rev-vdW-DF2 gives SiCl_ads → Cl_ads + Si_ads on the (100) surface of rhodium a Si-Cl bond length in the transition state (breaking bond) of 2.67 Å, a ν_imag of the transition state (magnitude, slab frozen) of 98 cm-1, a net adsorbate charge at the transition state from Bader analysis of 0.44 e and a ZPE correction to Ea,fwd of -0.02 eV. rev-vdW-DF2 predicts that chlorine transfer from adsorbed SiH₃Cl to the Si-terminated HfSi(210) surface (b < c < a setting) to form adsorbed SiH₃ (remark: it probably has a faster way to split) has a Si-Cl bond length in the transition state (breaking bond) of 2.56 Å, a ν_imag of the transition state (magnitude, slab frozen) of 113 cm-1, a net adsorbate charge at the transition state from Bader analysis of -0.89 e and a ZPE correction to Ea,fwd of -0.02 eV. rev-vdW-DF2 gives the splitting of surface-bound Si₂Cl₆ into adsorbed SiCl₂SiCl₃ and one chlorine adatom on the silicon-terminated (101̄2) face of NbSi₂ precovered with 13.7 fluorine atoms per square nanometer (surface cell area 1.53 nm²) (remark: the surface itself rearranges; may include a further rebuilding of the surface) a Si-Cl bond length in the transition state (breaking bond) of 2.28 Å, a ν_imag of the transition state (magnitude, slab frozen) of 31 cm-1, a net adsorbate charge at the transition state from Bader analysis of -0.08 e and a ZPE correction to Ea,fwd of -0.02 eV. rev-vdW-DF2 gives SiH₃Cl* → SiH₃* + Cl* on Co/Si-terminated CoSi(100) with 2.6 acac per nm² (1.56 nm² cell, acac: acetylacetonate) (remark: the barrier may be too high, as the path starts above the reactants' lowest state) a Si-Cl bond length in the transition state (breaking bond) of 2.94 Å, a ν_imag of the transition state (magnitude, slab frozen) of 57 cm-1, a net adsorbate charge at the transition state from Bader analysis of -0.37 e and a ZPE correction to Ea,fwd of 0.01 eV. rev-vdW-DF2 predicts that SiH₃Cl* → SiH₃* + Cl* on the Si-terminated Mo₃Si(110) surface with 3.7 PF₃/nm² preadsorbed (surface cell area 1.35 nm²) (remark: the layer rearranges into a higher form than its reference, and a lower one may exist) has a Si-Cl bond length in the transition state (breaking bond) of 2.59 Å, a ν_imag of the transition state (magnitude, slab frozen) of 111 cm-1, a net adsorbate charge at the transition state from Bader analysis of -0.64 e and a ZPE correction to Ea,fwd of -0.04 eV.